Simulation summary

1. Ta2NbCN2 (space group P3m1), O substituting for N (next to 6 Ta), 1 in 8: PBEsol density of states within about 0.4 eV of the Fermi level 0.347 states/eV per atom
2. Zr2VFe3 (space group R-3m), Hf substituting for Zr, 1 in 8: PBEsol density of states within about 0.4 eV of the Fermi level 1.024 states/eV per atom, spin polarisation near the Fermi level -19.70 %, net spin moment of the cell 6.681 μB, largest spin moment on one atom 0.873 μB